DFT results

- MgHgTe2 (magnesium mercury telluride) [Pmn2_1], uniaxially strained by +1.5% along [010], zero transverse strain: rSCAN computed bandgap energy 0.86 eV
- Sb2AsTe [R-3m]: HSE06 (remark: doubtful) N(E) within ~0.2 eV of EF 0.564 states/eV per atom, average Fermi velocity 10.96 10⁵ m/s